At the r2SCAN level, the (110) surface of NiSe (P42/mnm) (9.1 Å film) shows a density of states within about 0.2 eV of the Fermi energy of 0.873 states/eV per atom.
At the LDA level, Mo substituting for Mn in V2CrMn (P4/mmm) (1 in 8) shows a density of states within about 0.4 eV of the Fermi energy of 0.693 states/eV per atom.
According to r2SCAN, Zn2Rh3Mo (P4/mmm) has a cell parameter a of 2.846 Å, a lattice constant c of 10.16 Å, a theoretical density of 10.81 g/cm^3, a mean nearest-neighbor separation of 2.610 Å and a minimum atomic pair distance r_min of 2.575 Å.
At the HSE06 level, a neutral iridium antisite on the scandium site (IrSc) (next to 1 Cu, 4 Ir, 3 Mg and 6 Sc) in CuIr2Sc4Mg (R-3m) (32 atoms/cell) shows a density of states within about 0.4 eV of the Fermi energy of 0.491 states/eV per atom.